First-principles data

| Formula | System | Method | Remark | C 1s BE (vs. E_vac of the adsorbate-free surface, one-point calibration to experiment) [eV] |
|---|---|---|---|---|
| hydroxylated α-cristobalite SiO2(101) (single silanols, 4.9 OH/nm²) | C atom (in a molecule with no bond to the surface; bonded to 3 H and C) of intact adsorbed BuPO3H2, coverage = 0.61/nm2 | r2SCAN ΔSCF on r2SCAN+rVV10 geometries | its lab check passed, but had no case like this | 290.35 |